clean TiN(100) vs. a-SiO2 with 4.1 OH/nm², initial uptake of tricarbonyl(cycloheptatriene)molybdenum after the inhibitor butanal (100 Pa; a layer with a one-molecule gap in each cell wherever it stays), gas-phase precursor at a pressure of 10 Pa; transition-state theory on optB88-vdW//r2SCAN+rVV10 (no better than guessing on published processes) (remark: r2SCAN+rVV10 missed its lab check on sticking probabilities; first steps on ideal surfaces, not a film's selectivity; one patch of a glass that a learned potential made; the limits are for a further step that takes 1 s or no time; the slab has a lower form; this approach missed its lab check on selectivity; uptake on SiO2 may be too low; uptake on TiN(100) is rough); lower-bound log₁₀ uptake-rate ratio, TiN(100)/SiO2, at 150 °C: -21.8; lower-bound log₁₀ uptake-rate ratio, TiN(100)/SiO2, at 250 °C: -15.7; lower-bound log₁₀ uptake-rate ratio, TiN(100)/SiO2, at 350 °C: -13.3; upper limit of log10 of the uptake rate on TiN(100) over that on SiO2 at 150 °C: -18.1; upper limit of log10 of the uptake rate on TiN(100) over that on SiO2 at 250 °C: -12.0; upper limit of log10 of the uptake rate on TiN(100) over that on SiO2 at 350 °C: -8.2